{"formula": "diamond cubic silicon", "sg": "Fd-3m", "case": "Mn interstitial defect (Mn_i), charge +2, spin 5/2, about Td symmetry, nucleus: Si with 4 Si at 2.35 to 2.36 Å, 4.54 Å from the atom with the most spin, mean of 12 alike", "xc": "r²SCAN on HSE06 geometries", "remark": "the isotropic part lacks core polarization", "isotropic ²⁹Si hyperfine coupling a [MHz]": -1.36, "axial ²⁹Si hyperfine coupling b (A∥ = a + 2b) [MHz]": -0.23}